{"compound": "4H-CSi", "space_group": "#186", "system": "Be-on-Si substitution paired with a vanadium-on-Si substitution, 4H polytype, charge 0, spin 1/2, on the hexagonal site of Si and the quasi-cubic site of Si, about C1 symmetry, nucleus: Be with 3 C at 1.81 to 1.89 Å, part of the defect, 2.26 Å from the atom with the most spin", "method": "DD-PBE0 on HSE06 geometries", "isotropic ⁹Be HFCC a_iso [MHz]": 3.14, "⁹Be anisotropic hyperfine parameter b (A∥ = a + 2b) [MHz]": -1.49, "⁹Be quadrupole coupling constant [MHz]": 1.44, "spin density integrated over the atom's Voronoi cell [electrons]": 0.059}